First-principles data

Within PBE+D3(BJ), a 2D slab of rhombohedral Bi2Te3 (space group R-3m, No. 166) (3 ML) is found to have an electron affinity χ of 4.44 eV. When Bi2Te3 (R-3m) is measured, the electron affinity is 5.2 eV.
A (11-20)-oriented surface of rhombohedral CdSnTe2 (space group R-3m, No. 166) (thickness t = 8.9 Å) was studied in LDA, where its electron affinity χ equals 4.53 eV.
Within LDA, a (001)-oriented surface of monoclinic YNbO4 (space group P2/c, No. 13) (thickness t = 5.3 Å) is found to have an electron affinity χ of 3.46 eV.
A (11-20)-oriented surface of trigonal InGaPSb (space group P3m1, No. 156) (thickness t = 6.3 Å) was studied in PBE, where its electron affinity χ equals 4.37 eV.